Computed values

We ran DFT-PBEsol on ScAgHfS4 (No. 74) and found that its calculated band gap is 0.43 eV.